| Formula | Space group | System | Theory | Remark | Surface energy per unit area [J m⁻²] |
|---|---|---|---|---|---|
| B2 ScPt | - | (1 1 0) surface | r²SCAN | - | 1.27 |
| stannite-type Cu2FeSnSe4 | - | (0 0 1) surface | r²SCAN | - | 0.33 |
| Na5Zr2F13 | C2/m | (20-1) surface | r²SCAN | perhaps lowered by a distortion | 0.61 |
| orthorhombic GeSe2 | Fdd2 | (1 0 1) surface | r²SCAN | - | 0.23 |
| tetragonal ErUPt6 | P4/mmm | (1 1 2) surface | r2SCAN+rVV10 | - | 2.02 |
| orthorhombic Zr2Be2Tl | Cmmm | (1 1 1) surface | r²SCAN | - | 1.89 |
| half-Heusler TiPdSn | F-43m | (2 1 0) surface | r²SCAN | - | 1.72 |
| orthorhombic CaRhIn | Pnma | (1 1 2) surface | r²SCAN | - | 0.99 |